PBEsol gives Rb2KB2Ta3O12 (Amm2) an energy of mixing from K3B2Ta3O12 and Rb3B2Ta3O12 in the P-62m structure of 0.331 meV/atom.